| crystal | space group | case | theory | remark | result |
|---|---|---|---|---|---|
| Si-N cleavage reaction in the SiN_x wet etch by aqueous H3PO4 (model cluster Si(NHSiH3)2(NH2)-NH2) | - | 3 further explicit waters, etchant at 1 mol/L, associative path | LC-ωPBE-D3(BJ)/SMD//B3LYP-D4 | this method missed its lab check | complexation free energy at 25 °C (reactant complex minus separated reactants) -8.0 kJ/mol; Gibbs free energy of the first transition state (Si-O bond formation and H transfer) relative to the separated reactants at 25 °C 12.4 kJ/mol; free energy ΔG of the reaction intermediate referenced to infinitely separated reactants (adduct, 25 °C) -56.5 kJ/mol; relative free energy of TS2 at 25 °C (Si-N cleavage, separated reactants taken as zero) -36.9 kJ/mol; free energy of the product complex with respect to the isolated reactants at 25 °C -117.2 kJ/mol |
| amorphous oxide with a metal composition of In:Ga:Zn = 1:4:1 | - | O atom (of a hydroxyl; neighbours Ga at 2.01 Å (which has 5 O), Ga at 2.12 Å (6 O), In at 2.26 Å (5 O); H at 0.989 Å; 0.99 Å from the defect) at interstitial H (charge +1; as a hydroxyl; nearest metals Ga at 2.4 Å, Ga at 2.5 Å, Ga at 2.6 Å, Ga at 2.6 Å and In at 2.7 Å) | HSE06 on r2SCAN geometries | such values missed their lab check; a learned potential made the glass | ¹⁷O quadrupolar coupling constant C_Q -4.06 MHz; asymmetry parameter η of the electric field gradient tensor 0.85 |
| nickel monosilicide | Pnma | randomly distributed C interstitials, 3.1 per 100 lattice sites, begun on the site that a DFT search chose, atoms at rest, averaged over directions | LDA + Kubo-Greenwood on PBEsol geometries | not checked against measurements; the interstitials may not be on their most stable site; another site could change it twofold or more | residual resistivity ρ0 72.0 μΩ·cm; residual electrical resistivity normalized by defect concentration 23 μΩ cm per % of sites |
| slab model of the monoclinic Hf0.5Zr0.5O2 (010) surface (P21/c, free-standing, 6 cation layers) | - | Hf and Zr in alternate planes, at +3% biaxial strain, bare | r2SCAN+rVV10 | not checked against measurements; the k-mesh can miss a band edge | ionisation energy I measured to the upper of the slab's two vacuum levels 7.91 eV; ionization energy of the surface with the lower vacuum level 7.84 eV; electron affinity (E_vac − EC), higher-E_vac face 3.94 eV; electron affinity relative to the lower of the film's two vacuum levels 3.86 eV; calculated bandgap energy (counting any surface states) 4.0 eV |
| IrZr | Cmcm | - | PBEsol | not checked against measurements | Sharvin conductance per unit area through the (001) plane 0.374 ×10¹⁵ S/m²; Sharvin conductance per unit area through the (100) plane 0.625 ×10¹⁵ S/m²; Sharvin conductance per unit area through the (010) plane 0.236 ×10¹⁵ S/m²; Sharvin conductance per unit area through the (110) plane 0.618 ×10¹⁵ S/m²; Sharvin conductance per unit area through the (101) plane 0.567 ×10¹⁵ S/m²; Sharvin conductance per unit area through the (011) plane 0.368 ×10¹⁵ S/m² |
| gas-phase dissociative electron attachment e⁻ + AcOnBu → CH3CH2CH2CHOC(O)CH3 + H⁻ | - | parent molecule: butyl acetate | r2SCAN-D4//ωB97X-D3(BJ) | not checked against measurements | thermodynamic energy threshold E_thr at 0 K 3.21 eV |
| isolated K⁰–Zn⁰ atom pair | - | lowest electronic state found, the interaction energy over the bare nuclei's repulsion | scalar-relativistic r2SCAN | not checked against measurements | screening function χ at an internuclear separation of 3 Å 2.21e-05; screening function χ at an internuclear separation of 3.25 Å -2.82e-05 |
| process PI(g) + e⁻ → P⁺(g) + I(g) + 2e⁻ | - | - | CCSD(T)//ωB97X-D3(BJ) | not checked against measurements | thermodynamic energy threshold E_thr at 0 K 12.50 eV |
| ZnO (space group P6_3mc) doped with 8.8×10²⁰ cm⁻³ of Ge replacing 2.08% of the Zn atoms | - | periodic array of neutral dopants, at the undoped r2SCAN lattice, no spin-orbit coupling | r2SCAN | the same calculation in HSE06 missed its lab check | m*_opt ∥ c (undoped host, rigid bands, same n) 0.509 m_0; Drude effective mass transverse to the c axis of the dopant-free host with the same number of electrons in rigid bands 0.530 m_0 |
| reaction of surface-bound C6H6 with one oxygen adatom to yield an adsorbed CCHCHCHCHCH ring and adsorbed OH on the (321) face of molybdenum | - | - | r2SCAN+rVV10//rev-vdW-DF2 | not checked against measurements | ΔrE for separately adsorbed species 0.63 eV |
| gas-phase ion-pair formation e⁻ + Zr(NMe2)(OH)3 → Zr(NMe2)(OH)2⁺ + OH⁻ + e⁻ | - | - | PBE0-D3(BJ)//ωB97X-D3(BJ) | not checked against measurements | thermodynamic energy threshold E_thr at 0 K 9.46 eV |
| PtAl2 | Fm-3m | cleavage on the (110) plane, fluorite-type structure, cut between atomic planes 2.09 Å apart, with Pt and Al outermost on both sides | PBEsol on rescaled r2SCAN geometries | not checked against measurements | relaxed work of separation W_sep in the 1×1 surface cell (both surfaces combined) 3.02 J m-2; ideal work of separation W_sep to create two unrelaxed surfaces 3.11 J m-2; peak cohesive stress in unrelaxed cleavage, approximated by the stress at r2SCAN's peak-stress opening 20.4 GPa |
| HfCp2Cl2 adsorbed on hydroxylated anatase TiO2(001), with 4.7 terminal OH per nm² | - | coverage 0.78 per nm², intact | r2SCAN+rVV10 | the real surface's reconstruction is left out | length of the shortest O-H···Cl H-bond, measured from the surface H atom to the acceptor 2.11 Å; largest Hf-Cl bond length change, adsorbed minus free molecule 0.077 Å; largest Hf-C bond length change, adsorbed minus free molecule -0.067 Å; largest change in C–C bond distance upon adsorption 0.015 Å |
| one copper atom adsorbed on a 1T-phase SnS2 monolayer | - | - | HSE06+D3(BJ)//r2SCAN+rVV10 | the same calculation in r2SCAN+rVV10 missed its lab check on metal adatoms | ΔE_ads from the free atom (negative = exothermic) -2.664 eV |
| gold | Fm-3m | shear displacement of 1/6[11-2] across the (111) slip plane, under 3% compressive strain along the plane's normal, counting the work against that constant stress | PBEsol on r2SCAN geometries | not checked against measurements | unstable stacking fault energy γ_usf with relaxation only normal to the slip plane 151 mJ/m²; GSFE at full slip (normal relaxation only) 60.4 mJ/m² |
| B2 adsorbed at the Si-terminated (011) face of MnP-structured RhSi, with axes b < a < c | - | - | rev-vdW-DF2 | this method missed its lab check | ΔE_form (ref. BH3(g) and H2(g)) -0.63 eV |
| B-Nb2O5 | C2/c | Ge on Nb's site | DD-RSH-CAM | this method missed its lab check | E(1+/0) - E_VBM 1.46 eV; E_CBM - E(1+/0) 3.51 eV; E(0/1-) - E_VBM 2.05 eV; E_CBM - E(0/1-) 2.92 eV |
| the gas-phase dissociation SiF3(StBu) → SiF2(StBu) + F | - | - | r2SCAN-D4//ωB97X-D3(BJ) | not checked against measurements | bond dissociation energy at 0 K 6.71 eV |
| polar o-ZrO2 with 9.38% of the cations replaced by Ca and 4.69% of the O sites left vacant as compensation | - | stress-free, one quasi-random Zr29Ca3O61 cell, lowest unconstrained path found for polarization reversal in 32 formula units | HSE06 on r2SCAN+rVV10 geometries | not checked against measurements; the polar phase is strongly distorted | energy barrier for polarization reversal 63.7 meV per formula unit |
| gas-phase reaction Ga(tBu)Cl2 → GaHCl2 + Me2C=CH2 | - | - | PBE0-D3(BJ) | the same calculation in ωB97M-V missed its lab check | enthalpy of activation at 298 K (one step) 191.6 kJ/mol; ΔS‡ (298 K, 1 bar), one step -16 J/(mol K) |
| amorphous oxide with a metal composition of In:Ga:Zn = 4:1:1 | - | In atom (neighbours O at 2.01, 2.04, 2.12 and 2.14 Å; nearest metal Zn at 2.90 Å; 4.53 Å from the defect) at an O vacancy (charge +1; the missing O was bonded to 1 In, 1 Ga and 2 Zn; nearest metals Ga at 1.8 Å, In at 2.3 Å, Zn at 2.3 Å, Zn at 2.5 Å and Zn at 3.4 Å) | HSE06 on r2SCAN geometries | not checked against measurements; a learned potential made the glass; it may ionize in a larger cell; this method's Ga and In couplings were 30 to 70% too small in two measured radicals; the isotropic part lacks core polarization; this form is never the stable one in HSE06 | isotropic hyperfine constant A_iso of ¹¹⁵In 100 MHz; smallest-magnitude principal value of the ¹¹⁵In hyperfine tensor 97.0 MHz; ¹¹⁵In hyperfine interaction along the principal axis of second-strongest coupling 97.0 MHz; ¹¹⁵In A-tensor principal value (largest by absolute value) 106 MHz |
| amorphous indium gallium oxide with an atomic In:Ga ratio of 3:1 | - | O atom (bonded to 2 In and 1 Ga; 3.63 Å from the defect) at interstitial H (charge -1; as a hydroxyl; nearest metals In at 2.6 Å, In at 2.8 Å, In at 2.8 Å, In at 2.9 Å and Ga at 3.0 Å) | r2SCAN | such values missed their lab check; a learned potential made the glass; the structure isn't a minimum in HSE06; it may ionize in a larger cell; metals trap two of the electrons, and in HSE06 such forms are almost never as stable as charge +1; includes a lasting rearrangement of the glass | ¹⁷O quadrupolar coupling constant C_Q 4.81 MHz; asymmetry parameter η of the electric field gradient tensor 0.60 |
| Pd2LuGe | Pnma | r2SCAN structure, axes c < b < a | r2SCAN | - | Sharvin conductance per unit area through the (001) plane 0.196 ×10¹⁵ S/m²; Sharvin conductance per unit area through the (100) plane 0.196 ×10¹⁵ S/m²; Sharvin conductance per unit area through the (010) plane 0.309 ×10¹⁵ S/m²; Sharvin conductance per unit area through the (110) plane 0.248 ×10¹⁵ S/m²; Sharvin conductance per unit area through the (101) plane 0.201 ×10¹⁵ S/m²; Sharvin conductance per unit area through the (011) plane 0.235 ×10¹⁵ S/m² |
| Cl-adsorbed Ru(0001) (θ = 5.3 Cl/nm², initially adsorbate-free surface) | - | removal of one surface atom as RuCl3(g), 0.76 nm² cell | RPBE//r2SCAN+rVV10 | not checked against measurements; an upper bound | energy required for removal at the least strongly held site found, any ligands being taken from the surface 7.08 eV |